DFT results

PBEsol at r2SCAN's lattice predicts that a nearest-neighbor $\mathrm{H_{i}}$–$\mathrm{H_{i}}$ pair in cubic yttrium oxide (charge 0, C1 symmetry, local vibrational mode: the 3rd highest of 6) (remark: the structure may be metastable in r2SCAN) has a harmonic wavenumber of 1086 cm-1.